| Crystal | System | Method | Remark | Minimum eigenvalue of the elastic dipole tensor P(q = +2), electron chemical potential at the VBM (positive for a defect that expands the host) [eV] | Intermediate principal double-force moment of the defect (elastic dipole, positive = expansive), charge +2, Fermi level at the top of the valence band [eV] | Largest principal value of the elastic dipole tensor in charge state +2 with the Fermi level at the VBM (positive for lattice expansion) [eV] |
|---|---|---|---|---|---|---|
| m-hafnium(IV) oxide | Ag interstitial defect, ground-state configuration in each charge state | HSE06 | the supercell may bias an open shell's anisotropy; not checked against measurements | 7.0 | 18.2 | 20.6 |